Computed values

Q: What does MACE-MPA-0 (machine-learned potential) give for the neutral sulfur self-interstitial in gold(I) sulfide (Au2S) (Pn-3m, cubic) (24-atom supercell, Au-rich conditions)?
A: The defect formation energy is 1.90 eV.

Task: estimate the DFT (r2SCAN) result for a neutral tungsten vacancy (site 2 of 2) in CuTi2W2 (Cm, monoclinic) (25-atom cell, μi = μi(pure element)) (remark: doubtful: it includes the strain energy of another functional's geometry).
Answer: defect formation energy 1.87 eV

Q: What does WC give for a neutral zinc vacancy (site 1 of 4) in Cd2Se3Te3Zn4 (P3m1, trigonal) (36-atom cell, μi = μi(pure element)) (remark: doubtful: it includes the strain energy of another functional's geometry)?
A: The defect formation energy is 1.79 eV.

Task: estimate the rev-vdW-DF2 result for a neutral sulfur vacancy in HfSSe (P3m1, trigonal) (+1.5% biaxial (0001) strain, 27-atom supercell, elemental reference states) (remark: doubtful: it includes the strain energy of another functional's geometry).
Answer: defect formation energy 4.11 eV

Task: estimate the SevenNet-l3i5 (machine-learned potential) result for a neutral beryllium-on-silicon antisite defect in BeSiZr (P6_3/mmc, hexagonal) (24-atom cell, μi = μi(pure element)).
Answer: defect formation energy 1.32 eV

Q: What does r²SCAN+D3(BJ)-ATM give for a neutral Se-on-S antisite (site 3 of 3) in In4S5Se (C2) (40-atom cell, from the pure elements)?
A: The defect formation energy is 0.35 eV.

Task: estimate the LAK result for the neutral nitrogen self-interstitial in aluminum nitride (AlN) (biaxially strained by -0.5% in the (0001) plane, supercell of 36 atoms, nitrogen-rich) (remark: doubtful: it includes the strain energy of another functional's geometry).
Answer: defect formation energy 5.12 eV

Task: estimate the r²SCAN+rVV10 result for a neutral selenium vacancy in Mg3S5SeZn3 (P3m1, trigonal) (48-atom cell, μi = μi(pure element)) (remark: doubtful: it includes the strain energy of another functional's geometry).
Answer: defect formation energy 3.97 eV

Task: estimate the PET-OMat-S (machine-learned potential) result for a neutral molybdenum vacancy in AlBMo MAB phase (Cmcm, orthorhombic) (30-atom cell, μi = μi(pure element)).
Answer: defect formation energy 2.45 eV

Q: What does optB88-vdW give for a neutral Te vacancy (site 8 of 8) in NbW3Te8 (Pm) (24-atom cell, from the pure elements) (remark: doubtful: it includes the strain energy of another functional's geometry)?
A: The defect formation energy is 1.80 eV.

Q: What does DFT (PBEsol) give for a neutral oxygen interstitial in B2 cesium chloride (32-atom supercell, Cs-rich conditions)?
A: The defect formation energy is 1.00 eV.

Task: estimate the PET-OMat-S (machine-learned potential) result for a neutral magnesium vacancy (site 1 of 2) in GeMg2N4Si (P2_1, monoclinic) (32-atom cell, μi = μi(pure element)).
Answer: defect formation energy 6.00 eV